{"compound": "AuSe6Br2", "space_group": "P-1", "system": "Cl on the Br site (ClBr), site fraction 1/6", "method": "HSE06+D3(BJ)", "remark": "doubtful: the average over energy may be far from the value at the Fermi level itself, and can even change the other way", "density of states within about 0.4 eV of the Fermi level [states/eV per atom]": 0.280}
{"compound": "Pd3Ni7", "space_group": "C2/m", "method": "DFT-r2SCAN", "density of states within about 0.4 eV of the Fermi level [states/eV per atom]": 1.152, "spin polarisation near the Fermi level [%]": -76.11, "largest spin moment on one atom [μB]": 0.861}
{"compound": "rhombohedral Sb", "system": "substitutional Pt atom (PtSb), site fraction 1/32", "method": "DFT-r2SCAN", "density of states within about 0.4 eV of the Fermi level [states/eV per atom]": 0.299}
{"compound": "ZrAuCu", "space_group": "P-6m2", "method": "DFT-PBEsol", "density of states within about 0.4 eV of the Fermi level [states/eV per atom]": 0.614}
{"compound": "Ca2LaYGa4Si4", "space_group": "C2/m", "method": "SG4", "density of states within about 0.4 eV of the Fermi level [states/eV per atom]": 0.358}
{"compound": "Cu2GeTe3", "space_group": "Cm", "system": "W on the Ge site (WGe), site fraction 1/5", "method": "TM", "remark": "doubtful: the average over energy may be far from the value at the Fermi level itself, and can even change the other way", "density of states within about 0.4 eV of the Fermi level [states/eV per atom]": 0.249}
{"compound": "Ti6CoGa2", "space_group": "P-62m", "system": "neutral missing Ti atom (VTi) (14-fold site), supercell size: 27 atoms", "method": "HSEsol", "density of states within about 0.4 eV of the Fermi level [states/eV per atom]": 0.738}
{"compound": "Sn4S6SeTe", "space_group": "P3m1", "method": "r²SCAN+D3(BJ)-ATM", "remark": "doubtful", "density of states within about 0.4 eV of the Fermi level [states/eV per atom]": 0.125}